Crystal  Symmetry  System  Method  Remark  Result
InSbTe3  R3m  -  PBE+D3(BJ)  doubtful  density of states within about 0.2 eV of the Fermi level 0.177 states/eV per atom
barium niobium manganese arsenide (BaNbMnAs2)  I-4m2  (100) face, 8.0 Å film  GGA-PBEsol  doubtful  density of states within about 0.2 eV of the Fermi level 0.444 states/eV per atom; spin polarisation near the Fermi level -52.88 %
Ti  -  (10-10) film, about 14 Å thick, with Nb for the outermost Ti  LDA  -  density of states within about 0.2 eV of the Fermi level 1.281 states/eV per atom; largest spin moment on one atom 0.000 μB
Fe  -  slab model of the (111) surface, about 8 Å thick  WC  doubtful  density of states within about 0.2 eV of the Fermi level 2.294 states/eV per atom
Sr2CuO3  Immm  (001) surface, 6.4 Å film  r²SCAN  doubtful  density of states within about 0.2 eV of the Fermi level 0.115 states/eV per atom
B1 InN  -  (001) face, 11.8 Å film  LDA  doubtful  density of states within about 0.2 eV of the Fermi level 0.112 states/eV per atom
dhcp Al  -  (0001) face, 11.8 Å film  GGA-PBE  doubtful  density of states within about 0.2 eV of the Fermi level 0.487 states/eV per atom
TiSb2  I4/mcm  (101) surface, 6.5 Å film  LDA  -  density of states within about 0.2 eV of the Fermi level 0.630 states/eV per atom
intermetallic RhPtNiAl3  Amm2  -  GGA-PBEsol  -  density of states within about 0.2 eV of the Fermi level 0.441 states/eV per atom
RuIrGeSi  P4mm  (110) surface, 4.1 Å film  AM05  -  density of states within about 0.2 eV of the Fermi level 0.904 states/eV per atom
calcium gallium silicide (CaGa3Si)  I4mm  (100) face, 9.0 Å film  PBE+D3  -  density of states within about 0.2 eV of the Fermi level 0.282 states/eV per atom
Cr2C  P-3m1  (10-10) surface, 7.3 Å film  GGA-PBEsol  doubtful  density of states within about 0.2 eV of the Fermi level 0.852 states/eV per atom
hafnium zirconium nitride (Hf4ZrN5)  Immm  -  optB88-vdW  -  density of states within about 0.2 eV of the Fermi level 0.290 states/eV per atom
Ni2GeSi  Pmn21  (010) surface, 5.3 Å film  GGA-PBE  -  density of states within about 0.2 eV of the Fermi level 0.812 states/eV per atom
molybdenum chromium nitride (Mo3CrN4)  P-3m1  (10-10) face, 12.2 Å film  RPBE  doubtful  density of states within about 0.2 eV of the Fermi level 0.586 states/eV per atom
B31 NiSi  -  (001) face, 10.9 Å film  vdW-DF-C09  -  density of states within about 0.2 eV of the Fermi level 0.358 states/eV per atom
titanium vanadium oxide (TiVO4)  Cmmm  -  GGA-PBEsol  -  density of states within about 0.2 eV of the Fermi level 0.464 states/eV per atom; spin polarisation near the Fermi level 97.33 %; largest spin moment on one atom 0.917 μB
C1 N2 Nb1 Zr2  Imm2  (010) face, 9.1 Å film  LDA  -  density of states within about 0.2 eV of the Fermi level 0.365 states/eV per atom
L10 NiPt  -  (110) face, 7.7 Å film  LDA  -  density of states within about 0.2 eV of the Fermi level 1.734 states/eV per atom; spin polarisation near the Fermi level -50.65 %; largest spin moment on one atom 0.753 μB
W2Ag  Fmmm  (001) surface, 20.8 Å film  r²SCAN  -  density of states within about 0.2 eV of the Fermi level 0.720 states/eV per atom
intermetallic Mo3Sn  -  slab model of the (0001) surface, about 9 Å thick, with Cd for the outermost Sn  GGA-PBEsol  -  density of states within about 0.2 eV of the Fermi level 0.892 states/eV per atom
W  -  (110) face, 11.2 Å film  revPBE  -  density of states within about 0.2 eV of the Fermi level 0.685 states/eV per atom
MnVO4  Cmmm  (100) surface, 6.4 Å film  GGA-PBE  -  density of states within about 0.2 eV of the Fermi level 0.274 states/eV per atom; largest spin moment on one atom 2.468 μB
L10 NiFe  -  (110) face, 5.3 Å film  LDA  -  density of states within about 0.2 eV of the Fermi level 1.118 states/eV per atom; largest spin moment on one atom 2.892 μB